Calculated properties

| compound | symmetry | theory | cohesive energy Ec [eV/atom] |
|---|---|---|---|
| LiGeNO | Pmmn | AFQMC | 4.452 |